Computed values

gaseous HfH⁻, triplet, anion of: hafnium monohydride
functional: ωB97X-D3(BJ)
distance between the hafnium and hydrogen atoms: 1.977 Å

clean (0001) facet of Ru, (cyclopentadienyl)tris(dimethylamido)hafnium adsorbed on a full inhibitor layer of hexanethiol (bound by HexSH → C6H13S* + ½ H2; 5.7 per nm²), less one molecule per cell,, 1.57 nm² supercell, gas pressure 10 Pa
functional: transition-state theory on rev-vdW-DF2//r2SCAN+rVV10
remark: not checked against measurements; with estimated vibrations
log10 of the equilibrium fractional coverage of the molecular (non-dissociated) precursor state at 250 °C, ignoring its reactions: -9.9

reaction ReO3(g) + e⁻ → ReO2(g) + O⁻(g)
functional: PBE0-D3(BJ)//ωB97X-D3(BJ)
remark: not checked against measurements
reaction threshold energy from thermochemistry at 0 K: 5.02 eV

β-Ga2O3 (C2/m), Cl on O's site next to Li on Ga's site, in its lowest form at each charge
functional: HSE06
remark: not checked against measurements
defect relaxation volume for q = 0: 9.2 Å³

W2N (fcc metal with ordered N in half of its octahedral holes)(001) / fcc Ir(111) junction, from bottom to top, interface supercell of 5:15 surface cells, strain no more than 2.1%, close-packed rows 4° off those of the crystal before
functional: r2SCAN
remark: an idealized interface; a lower structure may exist
area-normalized net Bader charge of the bottom W2N slab: 4.6 e/nm²
Q_Bader/A of the upper Ir: -4.6 e/nm²

ferroelectric orthorhombic HfO2, nearest-neighbor C_O–Mg_Hf pair, minimum-energy configuration at every charge state
functional: HSE06
remark: not checked against measurements
ΔV_rel (q = +2, E_F = E_V): 4.4 Å³
relaxation volume of the defect with charge +2, electron chemical potential at the CBM: 7.2 Å³
dΔE_f/dε for (001) in-plane biaxial strain (positive in tension), q = +2, ε_F = 0 at the VBM: -73 meV/%
formation energy change per unit tensile strain under [100] uniaxial stress, q = +2, E_F at the valence band maximum: -30 meV/%

α-AlF3, W_Al
functional: r2SCAN with HSE06 band edges
remark: spin-orbit coupling matters here, and is left out; less sure for a partly filled d or f shell; a charge may not be stable; the host's gap may be too narrow
charge-state transition level (0/-) referenced to the VBM: 9.75 eV
charge-state transition level (0/-) under the CBM: 0.77 eV

gas-phase reaction ZnHF → ZnH + F
functional: PBE0-D3(BJ)
bond dissociation enthalpy, ΔH_298: 518.4 kJ/mol
ΔS_rxn at 298 K and 1 bar: 130 J/(mol K)